1. (1 0 1) La4Ba surface (I4/mmm), 3.7 Å slab: r2SCAN work function Φ 2.78 eV
2. (1 1 0) WVGe4 surface (P4/mmm), 4.6 Å slab: HSE06 work function Φ 4.54 eV
3. Ag4SnSe5, (001) film, about 8 Å thick: LDA work function Φ 5.00 eV
4. (10-10) PtB surface (P-3m1), 8.0 Å slab: r2SCAN (remark: doubtful) work function Φ 5.36 eV
5. (10-10) ordered W0.5Mo0.5Ru3 surface (P-3m1), 9.4 Å slab: r²SCAN+SOC work function Φ 4.40 eV
6. (10-10) Pd3Ti3Ge2Si surface (P-62m), 22.6 Å slab: HSEsol work function Φ 3.70 eV
7. (10-10) Zr2Ge surface (P-62m), 6.4 Å slab: PBEsol work function Φ 3.85 eV
8. (1 0 0) NiNbSi surface (P4/nmm), 3.5 Å slab: r2SCAN work function Φ 4.27 eV
9. Ir2ZrSi, thin (001)-oriented layer, thickness ≈ 10 Å, indices referred to the ordered cell, Ni substituted for the outermost Ir: r2SCAN work function Φ 4.13 eV
10. RaGaAs (P3m1), (11-20) surface, 13.1 Å film: PBEsol (remark: doubtful) work function Φ 2.97 eV
11. Mg5Rh6Sn (Cmmm), (010) surface, 13.1 Å film: HISS work function Φ 4.30 eV
12. (1 1 0) ZnIr4Nb3 surface (P4/mmm), 10.1 Å slab: r²SCAN+D3(BJ)-ATM work function Φ 4.58 eV
13. GdPdAl (P-62m), (10-10) surface, 6.2 Å film: HSE06 work function Φ 2.76 eV
14. Hf3IrAu2Al3 (P-62m), (10-10) surface, 5.8 Å film: HSE06 work function Φ 3.53 eV
15. (10-10) IrMg3Ca2 surface (P63/mmc), 10.2 Å slab: r2SCAN work function Φ 2.93 eV
16. (11-20) Al2WTi3C2 surface (P3m1), 7.5 Å slab: r2SCAN work function Φ 3.43 eV